With DFT-r2SCAN, we obtain for Ga5As4Sb in R3m (remark: doubtful: the gap is so narrow that the bands may be crossed or inverted) a calculated smallest direct gap of 0.038 eV.
Calculations on Mg3CdO4 in Pmmm with DFT-HSE06 yield a calculated smallest direct gap of 4.239 eV.
Calculations on CaBi2SnO6 in R3 (under uniaxial strain of -0.5% in the [11-20] direction) with HSE12 yield a calculated smallest direct gap of 4.790 eV, an energy relative to the unstrained cell of 0.092 meV/atom and a uniaxial stress, positive in tension of -0.423 GPa.
With DFT-HSE06, we obtain for ringwoodite (dimagnesium silicate) (under biaxial strain of -3.6% in the (001) plane) a calculated smallest direct gap of 7.401 eV. In the lab, unstrained Mg2SiO4 (forsterite, Pnma) shows an optical gap of 7.5 eV (single crystal, onset of absorption, possibly excitonic, band gap may be higher, optical transmission).
With TPSSh, we obtain for TaPtGa in F-43m a calculated smallest direct gap of 1.504 eV.
Calculations on RbBiSe2 in R-3m with DFT-HSE06 yield a calculated smallest direct gap of 2.132 eV.
Calculations on ScIn2N3 in Imm2 with AM05 yield a calculated smallest direct gap of 1.228 eV.
With rVV10, we obtain for AlBiSe in P21/m a calculated smallest direct gap of 0.509 eV.